oxygen interstitial close to the amorphous HfO2/amorphous In2O3 interface, distance to interface 2 = 5.0 Å, in a-In2O3, local coordination 2 In + 1 O at q = +2, 3 In at q = -2 by HSE (remark: one site in one model; a metastable level; the glass itself may hold the carrier; includes a wider rearrangement of the stack; the defect moves or rebonds away from this site; not converged with the cell's size; its depth differs with its charge; this method missed its lab check) → E_t − E_v (+1/0), a-In2O3 0.84 eV, E_C − E_t (+1/0, a-In2O3) 1.20 eV, E_t − E_v (+1/0), a-HfO2 0.92 eV, E_C − E_t (+1/0, a-HfO2) 4.64 eV